Calculated properties

* CuAlTe2 (I-42d), Mo substituting for Al, 1 in 8: MS0 (remark: doubtful: it includes the strain energy of another functional's geometry) substitutional energy 3.1 eV
* Al₂CuSr (R3̄m, rhombohedral), Ca-on-Sr substitution, 1 in 8: HSE06 substitutional energy 0.0 eV
* GaZnAu₂Sr (I4̄m2, tetragonal), Cd-on-Ga substitution, 1 in 5: PET-OMat-S (machine-learned potential) substitutional energy 0.2 eV
* Ba2CuO3 (Immm), Sc substituting for Cu, 1 in 5: PBEsol (remark: doubtful: a missing or small moment may come from starting with too little spin, or none) substitutional energy -4.4 eV
* GaLiK₂As₂ (Cmce, orthorhombic), Pb-on-Ga substitution, 1 in 4: vdW-DF2 (remark: doubtful: it includes the strain energy of another functional's geometry) substitutional energy 1.1 eV
* AlZnAg₂Te₄ (I4̄, tetragonal), Ge-on-Al substitution, 1 in 4: MACE-MPA-0 (machine-learned potential) substitutional energy 0.8 eV
* GaNi₄Sc (F4̄3m, cubic), Co-on-Ni substitution, 1 in 16: HSE06 substitutional energy 1.0 eV
* Ti13Nb3 (Amm2), Mo substituting for Ti (site 1 of 7), 1 in 26: PBEsol substitutional energy -0.3 eV
* Zn₁₁Yb (I4₁/amd, tetragonal), In-on-Zn substitution (site 1 of 3), 1 in 22: r2SCAN+D4 (remark: doubtful: it includes the strain energy of another functional's geometry) substitutional energy 0.3 eV
* MoTaSi (P6̄2m, hexagonal), Sb-on-Si substitution (6-fold site), 1 in 9: PBEsol substitutional energy 3.2 eV
* L21 AlCu₂Ti, Pd-on-Cu substitution, 1 in 16: PBEsol (remark: doubtful) substitutional energy -1.1 eV
* NbMoS3Se (P1), I substituting for Se, 1 in 6: MS-PBEl (remark: doubtful: it includes the strain energy of another functional's geometry) substitutional energy 0.2 eV
* Ag₂Sr₂SeTeF₂ (P4mm, tetragonal), Y-on-Sr substitution (site 1 of 2), 1 in 8: PBEsol substitutional energy 1.3 eV
* SnGe8Si3 (P1), Ga substituting for Ge (site 6 of 8), 1 in 16: LDA (remark: doubtful: it includes the strain energy of another functional's geometry) substitutional energy 0.2 eV
* ScBr₂I (C2/m, monoclinic), Zr-on-Sc substitution, 1 in 8: MACE-MPA-0+D3(BJ) (machine-learned potential) substitutional energy 1.3 eV
* PdTa₂S₆ (C2/m, monoclinic), Ru-on-Ta substitution, 1 in 6: vdW-DF2 substitutional energy 3.3 eV
* fergusonite TaGdO₄ (C2/c, monoclinic), Al-on-Ta substitution, 1 in 4: r2SCAN (remark: doubtful: it includes the strain energy of another functional's geometry) substitutional energy 5.6 eV
* Sc3MnAl3Si2 (P31m), Sn substituting for Si, 1 in 6: optB88-vdW (remark: not the ground state; doubtful: it includes the strain energy of another functional's geometry) substitutional energy 0.9 eV
* MoWSe₃Te (P3̄m1, trigonal), Sb-on-Te substitution, 1 in 8: HSE06+D3(BJ) (remark: doubtful: it includes the strain energy of another functional's geometry) substitutional energy 1.3 eV
* Hg₂CuBSe₄ (I4̄, tetragonal), Zn-on-B substitution, 1 in 5: N12 substitutional energy -0.7 eV
* CuAu-ordered InCuS₂, As-on-S substitution, 1 in 16: N12 substitutional energy 1.4 eV
* zinc-blende GaSb (F4̄3m, cubic), Sn-on-Sb substitution, 1 in 16: r2SCAN (remark: doubtful) substitutional energy 0.7 eV
* GaZn₂AuBa (I4mm, tetragonal), Hf-on-Ba substitution, 1 in 5: MACE-MPA-0 (machine-learned potential) substitutional energy 1.8 eV
* Al₁₆Pt₇Ti₆ (Fm3̄m, cubic), Nb-on-Ti substitution, 1 in 6: r2SCAN+SOC (remark: doubtful: it includes the strain energy of another functional's geometry) substitutional energy 0.4 eV
* TiAu2Al (Fm-3m), Cu substituting for Au, 1 in 16: r2SCAN+rVV10+SOC substitutional energy 0.3 eV
* Co₂IrTi₃ (P4/mmm, tetragonal), Mn-on-Co substitution, 1 in 8: r2SCAN (remark: doubtful) substitutional energy 0.3 eV
* tetragonal Mo₅Si₃ (I4/mcm, tetragonal), Sb-on-Si substitution (next to 8 Mo and 2 Si), 1 in 18: PBEsol substitutional energy 3.2 eV
* Al₈NbHf₃ (Cm, monoclinic), Ga-on-Al substitution (site 2 of 4), 1 in 24: PBEsol substitutional energy -0.1 eV
* half-Heusler NiMgSb, Cd-on-Mg substitution, 1 in 8: r2SCAN substitutional energy 0.9 eV
* InZn₂Rh₄Mg (P4/mmm, tetragonal), Al-on-Mg substitution, 1 in 4: PBEsol substitutional energy -1.7 eV
* GaHf₅Sb₃ (P6₃/mcm, hexagonal), Ge-on-Ga substitution, 1 in 4: PBEsol substitutional energy -0.3 eV
* Ga₄Pd₃Pt (R3, rhombohedral), In-on-Ga substitution (next to 6 Ga, 6 Pd and 1 Pt), 1 in 16: r2SCAN+SOC (remark: doubtful: it includes the strain energy of another functional's geometry) substitutional energy 0.5 eV